Computed values

NiSeTe (P3m1), (11-20) surface plane, 7.4 Å thin film by r2SCAN+rVV10 → vacuum work function 4.9 eV
LuOs2Si2 (I4/mmm), (100) surface, 6.2 Å film by DFT (PBEsol) → vacuum work function 4.6 eV